Computed values

* TaNb2Cr2N5 (space group Imm2), at 10 GPa: HISS net spin moment 0.47 Bohr magnetons per atom
* Ni5Fe (space group P4/mmm, no. 123): RPA@PBEsol (remark: doubtful: it includes the strain energy of another functional's geometry) enthalpy of formation 0.00 eV atom⁻¹